First-principles data

Crystal; Functional; Remark; Work of separation [J/m²]
C15 HfMo2 (110) grown on rhombohedral LaAlO3 (11-20); r2SCAN+rVV10; this method failed a lab check: work of separation; 2.51